Calculated properties

- CoPdNi [P-3m1]: PET-OMat-S (machine-learned potential) B_0 181 GPa
- Ge5C3 [P-43m]: PET-OMat-S (machine-learned potential) B_0 125 GPa
- Mo3TaW4 [Pm]: EAM (force field) B_0 262 GPa
- SnGe2Si5 [Amm2]: r²SCAN B_0 81 GPa
- GaAlAg2Te4 [I-4]: PET-OMAD-S+D3(BJ) (machine-learned potential) B_0 53 GPa
- AgRu3 [P4/mmm]: PBEsol B_0 250 GPa
- AlSc2YN4 [R3m]: PET-MAD-S 1.6 (machine-learned potential) B_0 191 GPa
- Zn2Cd3MgO6 [P3m1]: PBEsol B_0 158 GPa
- W2Ta2CN3 [Fmm2]: MACE-MPA-0 (machine-learned potential) B_0 343 GPa
- AlInO3 [R32]: PBE B_0 187 GPa
- Mg4CdS5 [I-4m2]: PBEsol B_0 59 GPa
- GaIn3Zn2Te8 [C2]: PET-MAD-S 1.6 (machine-learned potential) B_0 28 GPa
- V2BiTaLi4O12 [R3]: PBEsol B_0 106 GPa
- Al3Ga3N4P2 [Cm]: PBEsol B_0 138 GPa
- WGeSi [Cm]: PET-MAD-S 1.6 (machine-learned potential) B_0 189 GPa
- TiScC2 [R-3m]: PET-OMat-S (machine-learned potential) B_0 193 GPa
- Al2AsSb [Cm]: PBE B_0 57 GPa
- Zn2SeTe [P2]: MACE-MPA-0 (machine-learned potential) B_0 58 GPa
- Ti2Zr4NbHfSi8 [Pm]: PET-OMAD-S (machine-learned potential) B_0 144 GPa
- GeSiS3O [P1]: MACE-MPA-0 (machine-learned potential) B_0 25 GPa
- Ni4Fe3 [R-3m]: MACE-MPA-0 (machine-learned potential) B_0 174 GPa
- Ga2InP2As [Imm2]: PBE B_0 65 GPa
- VNbC [P3m1]: PET-OMat-S (machine-learned potential) B_0 207 GPa
- Si4Sn3Ge [P-43m]: PET-OMAD-S (machine-learned potential) B_0 61 GPa